1. CHCHCHCC adsorbed on Mo(111): RPBE//rev-vdW-DF2 (remark: the same calculation in rev-vdW-DF2 missed its lab check) reaction energy of formation from gaseous CH4 and gaseous H2 5.48 eV
2. CH adsorbed on Rh(111) with an Zn precoverage of 15.9 nm⁻², 1.01 nm² cell: rev-vdW-DF2 (remark: this method missed its lab check on clean surfaces) reaction energy of formation from gaseous CH4 and gaseous H2 2.94 eV, adsorption energy relative to that on the clean surface (positive = destabilized) 2.35 eV
3. oxygen interstitial in low-density a-InGaZnO4 with a density of 5.53 g cm⁻³, at a site where it rests at charge 0 as a peroxide ion, with O bonded to Zn at 2.09 Å, In at 2.12 Å, and O bonded to Zn at 2.14 Å, In at 2.15 Å, Fermi level at the conduction band minimum, against ½O2: DD-PBE0 (remark: a learned potential made the glass; not checked against measurements, and a related check on crystals missed; one site in one model) E_form, charge state 0 0.89 eV, E_form, charge state -2 -2.92 eV
4. adsorbed CH2NC on Ru(0001): rev-vdW-DF2 (remark: this method missed its lab check) reaction energy to form it from the gases CH4, NH3 and H2 2.51 eV
5. O at an interstitial site in amorphous In-Ga-Zn oxide (In:Ga:Zn = 3:1:1 at. ratio), at a site where it rests at charge 0 as a peroxide ion, with O bonded to In at 2.26 Å, In at 2.29 Å, In at 2.31 Å, and O bonded to In at 2.27 Å, In at 2.28 Å, Fermi level at the conduction band minimum, against ½O2: HSE06 hybrid DFT (remark: a learned potential made the glass; not checked against measurements, and a related check on crystals missed; one site in one model) E_form, charge state 0 0.51 eV, E_form, charge state -2 0.16 eV